DFT results

r2SCAN predicts that Ta substituting for Al at the Σ3 (111)[1-10] symmetric tilt grain boundary in CsCl-type IrAl (substituting on the most compressed Al site, one solute atom per 0.62 nm²) (remark: not checked against measurements) has an E<sub>seg</sub> relative to a substitutional site in bulk IrAl (negative if bound) of -1.47 eV.